DFT results

Q: What does optB88-vdW give for C4H5BrN2O [P-1, No. 2] (at 3 GPa) (remark: doubtful)?
A: The electron effective mass is 2.39 electron masses.